First-principles data

crystal; space group; case; method; remark; result
Pb5C3Ge2; P3m1; -; PET-MAD-S 1.6 (machine-learned potential); -; formation energy per atom 1.08 eV per atom
Al4Ga2LuP7; Imm2; -; HSE06 hybrid DFT; -; calculated VBM–CBM gap 1.75 eV
Zn2HgS2Te; Cm; -; CAM-B3LYP; -; calculated VBM–CBM gap 4.03 eV
Pt3NiZr4Ge4; Pm; -; r2SCAN meta-GGA; -; "ρ 10.73 g/cm^3; ⟨dNN⟩ 2.585 angstrom; a-axis lattice constant 6.667 angstrom; b lattice parameter 3.957 angstrom; lattice parameter c 7.622 angstrom; lattice angle β of the conventional cell 90.28 degrees"
V2MnB4; Immm; -; MACE-MPA-0 (machine-learned potential); -; lowest zone-centre optic mode frequency (negative when imaginary) 172.9 1/cm
Bi2Sb4O8BrCl; I4/mmm; on the lattice of In2Sb4O8BrCl; TASK; -; CBM effective mass 0.32 m0
IrPd2CoGe8; C2; -; PET-OMat-S (machine-learned potential); without LO-TO splitting; highest phonon wavenumber at q = 0 (without LO–TO splitting) 232 1/cm
Sn2VTi5O2; Amm2; at p = 9 GPa; DFT (PBEsol); -; density of electronic states g(E) within roughly 0.2 eV on either side of the Fermi level 0.670 states/eV per atom
C4H4N8; P21/c; at p = 1 GPa; BEEF-vdW; -; CBM effective mass 1.80 m0
ordered Mg0.25Hg0.75S0.5Se0.5; R3m; -; r2SCAN meta-GGA; -; B0 54 GPa
Ga2Te5; I4/m; shear strain of +1.12% between the [001] and [100] directions; AM05; doubtful; hole effective mass (harmonic mean over directions) 0.304 m0
Cu3Nb2S8; P-3m1; on the lattice of Pd3Nb2S8; DFT-LDA; -; "density of electronic states g(E) within roughly 0.4 eV on either side of the Fermi level 0.562 states/eV per atom; largest atomic spin magnetic moment 0.000 Bohr magnetons"
In2Ca3O5Se; P4/mmm; -; DFT (PBEsol); -; formation energy per atom -2.04 eV per atom
PtCo7; Fm-3m; biaxial ε∥ = +2%, (001) plane; DFT (PBEsol); -; "ρ 11.09 g/cm^3; ⟨dNN⟩ 2.507 angstrom; shortest bond length from Pt to its first coordination sphere 2.507 angstrom; longest center-to-vertex distance in the Pt coordination polyhedron 2.561 angstrom; out-of-plane strain ε⊥ for the (001) orientation -2.362 %"
Al5Te6; C2/m; -; r2SCAN meta-GGA; -; cell volume per atom 26.1 Å3/atom
AlMg2; P21/m; -; DFT (PBEsol); -; cell volume per atom 20.5 Å3/atom
Ru6TiSi5; Cmmm; -; WC; doubtful: it includes the strain energy of another functional's geometry; formation energy per atom -0.75 eV per atom
InNi2Co2U; Pm; -; HSE06 hybrid DFT; -; density of electronic states g(E) within roughly 0.4 eV on either side of the Fermi level 0.483 states/eV per atom
Mn5Ge; P-62m; -; r2SCAN meta-GGA; -; cell volume per atom 10.9 Å3/atom
Pt6Sr2Si; C2/m; uniaxially strained by +1.5% along [100]; DFT (PBEsol); -; "density of electronic states g(E) within roughly 0.2 eV on either side of the Fermi level 0.335 states/eV per atom; elastic strain energy 2.002 meV/atom; longitudinal stress in uniaxial tension (+) or compression (−) 2.397 GPa"
GaCdTiMg; Pmmm; biaxial ε∥ = -1.5%, (010) plane; DFT (PBEsol); -; "density of electronic states g(E) within roughly 0.2 eV on either side of the Fermi level 0.481 states/eV per atom; avg. Fermi velocity vF 4.209 10⁵ m/s; elastic strain energy 4.640 meV/atom; average in-plane stress (σxx + σyy)/2 (tensile > 0) -2.684 GPa"
Ga3PdCa3Ge2; P-62m; biaxial ε∥ = +2%, (0001) plane; r2SCAN meta-GGA; -; "a-axis lattice constant 7.105 angstrom; lattice parameter c 4.304 angstrom; ρ 5.128 g/cm^3; ⟨dNN⟩ 2.824 angstrom; shortest bond length from Ca to its first coordination sphere 2.987 angstrom; longest center-to-vertex distance in the Ca coordination polyhedron 3.685 angstrom"
ordered PbS0.25Te0.75; R-3m; (0001)-plane biaxial strain: +3%, cell clamped out of plane; DFT (PBEsol); -; "elastic strain energy 17.54 meV/atom; average in-plane stress (σxx + σyy)/2 (tensile > 0) 2.823 GPa"
Cd4Hg2SeSTe4; C222; -; GAM; -; formation energy per atom -0.31 eV per atom
AgPd4Mn; P-1; -; HSE12s; -; "density of electronic states g(E) within roughly 0.4 eV on either side of the Fermi level 0.316 states/eV per atom; largest atomic spin magnetic moment 4.585 Bohr magnetons"
SbGa2Al4P7; Imm2; -; PET-OMAD-S (machine-learned potential); without LO-TO splitting; highest phonon wavenumber at q = 0 (without LO–TO splitting) 460 1/cm
InCr4NiSe8; F-43m; +2.25% uniaxial strain along [001]; HSE06 hybrid DFT; doubtful; net magnetization 0.78 Bohr magnetons per atom
InPt2Ca2; C2/c; biaxial ε∥ = +0.5%, (100) plane; r2SCAN+SOC; -; density of electronic states g(E) within roughly 0.2 eV on either side of the Fermi level 0.337 states/eV per atom
BiYO2Se; Cmcm; biaxial ε∥ = +1.2%, (100) plane; HSE06 hybrid DFT; -; cell volume per atom 18.2 Å3/atom
AgSbS16F6; C2/c; -; HSE06+D3(BJ); -; lowest zone-centre optic mode frequency (negative when imaginary) 26.56 1/cm
CuMnYAs2; I-4m2; -; DFT (PBEsol); not the ground state; "ρ 7.011 g/cm^3; ⟨dNN⟩ 2.547 angstrom; a-axis lattice constant 3.847 angstrom; lattice parameter c 11.43 angstrom; average distance from the As site to its 5 nearest neighbors 2.492 angstrom"
C5FeS5; C2/c; -; r2SCAN meta-GGA; -; hole effective mass (harmonic mean over directions) 2.042 m0